amorphous InGaZnO₄ cooled from the melt at 270 K/ps, O atom (bonded to 2 In and 2 Zn; 3.83 Å from the defect) at an O vacancy holding two H (charge 0; as two H on metals; the missing O was bonded to 2 In and 1 Ga; nearest metals Ga at 1.8 Å, In at 2.3 Å, Zn at 2.8 Å, In at 2.9 Å and Zn at 3.5 Å) / HSE06 on r²SCAN geometries (remark: such values missed their lab check; a learned potential made the glass; includes a lasting rearrangement of the glass) / quadrupole coupling C_Q of ¹⁷O: 1.72 MHz